Computed values

ordered Cd0.5Hg0.5Se [P-4m2, #115]
functional: PBE
ΔE relative to P3m1: -2.51 meV atom⁻¹

ordered Sc0.5Al0.5N [I41/amd, #141]
functional: optB86b-vdW
remark: doubtful: it includes the strain energy of another functional's geometry
ΔE relative to P3m1: -59.39 meV atom⁻¹

SnSi2 [P6/mmm]
functional: GFN1-xTB (tight binding)
remark: doubtful: it relaxed to a cell whose proportions differ from the given one's by over 8%
ΔE relative to P3m1: 57.33 meV atom⁻¹

4H-CSi [P63mc, #186], initial space group P63mc, form 2
functional: PBE
remark: doubtful: it includes the strain energy of another functional's geometry
ΔE relative to P3m1: -0.16 meV atom⁻¹

rocksalt SZn
functional: PET-OMat-S (machine-learned potential)
ΔE relative to P3m1: 322.2 meV atom⁻¹

zincblende Sn0.5Ge0.5
functional: PBE
ΔE relative to P3m1: -45.62 meV atom⁻¹

ordered CdSe0.5Te0.5 [P-4m2, #115]
functional: PBE
ΔE relative to P3m1: -4.14 meV atom⁻¹

CuPt-ordered In0.5Ga0.5As [R3m, #160]
functional: SCAN
remark: doubtful: it includes the strain energy of another functional's geometry
ΔE relative to P3m1: -14.34 meV atom⁻¹

AsBiGa2 [R3m, #160]
functional: r²SCAN+D3(BJ)
remark: doubtful: it includes the strain energy of another functional's geometry
ΔE relative to P3m1: -13.85 meV atom⁻¹

ZrNbN2 [P4/mmm]
functional: PET-MAD-S 1.6 (machine-learned potential)
ΔE relative to P3m1: -274.8 meV atom⁻¹

Zn2SSe [R3m]
functional: PBEsol
ΔE relative to P3m1: -3.30 meV atom⁻¹

zinc-blende SiGe [F-43m]
functional: SCAN
remark: doubtful: it includes the strain energy of another functional's geometry
ΔE relative to P3m1: -7.39 meV atom⁻¹